Calculated properties

## LiBaGaP₂(100) in I4̄m2, 4.0 Å film
DFT-PBE results
CBM depth below vacuum: 2.58 eV

## A15 Nb₃Ge, arsenic on the germanium site, 1 in 8
SevenNet-l3i5 (machine-learned potential) results
energy of substitution: -0.29 eV

## SnMgO₂ in Aem2, free-standing 2D crystal, 1 layer
HSE06@PBE results
CBM depth below vacuum: 2.97 eV

## GeBi2Te4 in R-3m, As substituting for Te (3-fold site), 1 in 16
rev-vdW-DF2 results
length of lattice vector a: 4.323 angstrom
lattice constant c: 41.24 angstrom
⟨d_NN⟩ (dopant site, 3-fold coordination): 2.851 angstrom
atomic volume change ΔΩ/Ω_0: -2.141 %